First-principles data

Compound & Space group & System & Theory & Remark & Result \\
\hline
HfC & Fm-3m & interstitial Cu & DFT (r2SCAN) & - & net Bader charge of copper 0.09 e; μ(Cu) 0.0 μB; Ω_rel 16.1 Å^3; d_min(Cu-C) 2.04 Å; d_min(Cu-Hf) 2.29 Å \\
Ta5N6 & P63/mcm, hexagonal & copper hopping between interstitial positions & DFT (r2SCAN) & - & q_Bader(Cu) at the transition state 0.58 e; magnetic moment of Cu at the transition state 0.0 μB; relaxation volume ΔV_rel at the transition state 13.4 Å^3; nearest copper-nitrogen distance at the transition state 1.79 Å \\
Cu(111) (clean surface) & - & surface Cu atom (bonded to 9 Cu, and to 2 O and Ru of the adsorbate; 0.2 Å below the adsorbate-free surface's top heavy atom) beside the adsorbed product of the step RuO4 → RuO3* + O*, adsorbate coverage of 1.14 per nm² & r2SCAN on r2SCAN+rVV10 geometries & the product may have lower forms & Bader atomic charge q(Cu) in the electronic ground state 0.23 e; net Bader charge of the core-ionized copper atom, core-hole charge included 0.73 e \\
Cu atom inserted into amorphous TiSi2O6 & - & charge +2 e, most stable site in each amorphous cell, cell-averaged & DFT (r2SCAN) & a learned potential made the glass & Cu Bader charge 1.23 e; total spin magnetic moment 1 μB \\
Cu atom inserted into amorphous HfO2 & - & q = +1, mean over supercells & DFT (r2SCAN) & a learned potential made the glass & Q_Bader(Cu) at the initial minimum of the migration path 0.70 e; net spin moment at the start of migration 0 μB; dNN(Cu) in the initial state of migration 1.88 Å; strain energy of the glass in the initial state of migration 0.52 eV \\
single Cu atom on a freestanding h-BN monolayer with a tetravacancy made by removing one boron atom and its three nearest neighbours & - & relaxed adsorption geometry & r2SCAN+rVV10 & - & Cu Bader charge 0.20 e; Hirshfeld magnetic moment of Cu 0.14 μB; total spin magnetic moment 1 μB; shortest Cu–B interatomic distance 2.04 Å \\
one Cu atom adsorbed on freestanding graphene with an SW defect & - & relaxed adsorption geometry & r2SCAN+rVV10 & - & Cu Bader charge 0.27 e; Hirshfeld magnetic moment of Cu 0.53 μB; total spin magnetic moment 1 μB; shortest Cu–C interatomic distance 2.03 Å \\
Ti2CN & I41/amd, tetragonal & Cu_i, alloy with an ordered atomic arrangement & DFT (r2SCAN) & - & net Bader charge of copper 0.34 e; μ(Cu) 0.0 μB; Ω_rel 17.3 Å^3; d_min(Cu-N) 1.93 Å; d_min(Cu-C) 1.94 Å; d_min(Cu-Ti) 2.18 Å \\
Cu atom inserted into amorphous La2O3 & - & charge +2 e, most stable site in each amorphous cell, cell-averaged & DFT (r2SCAN) & a learned potential made the glass & Cu Bader charge 0.90 e; total spin magnetic moment 1 μB \\
Cu atom inserted into amorphous Ta4N & - & largest interstitial voids as initial sites, relaxed, arithmetic mean over sites & DFT (r2SCAN) & a learned potential made the glass & Bader charge of Cu at the saddle point of the lowest-barrier hop -0.94 e; Bader volume of Cu at the saddle point of the lowest-barrier hop 15.8 Å^3; μ(Cu) at the saddle point, lowest-barrier hop 0.0 μB; dNN(Cu) at the saddle point of the lowest-barrier hop 2.42 Å \\
NiAl & Pm-3m, cubic & Cu_Ni at the (112) APB, R = 1/2[11-1] & DFT (r2SCAN) & - & Bader charge of Cu at the site nearest the fault plane -0.98 e; nearest-neighbour distance of Cu at the site closest to the fault plane 2.49 Å; net atomic charge of Cu from Bader analysis, far from the fault -1.46 e; Cu nearest-neighbour distance far from the fault plane 2.507 Å; relaxation volume at a bulk-like site far from the fault plane 2.0 Å^3 \\
Cu atom inserted into amorphous LaAlO3 & - & charge 0 e, most stable site in each amorphous cell, cell-averaged & DFT (r2SCAN) & a learned potential made the glass; charge or spin leaves the guest in some cells & Cu Bader charge 0.24 e; total spin magnetic moment 1 μB \\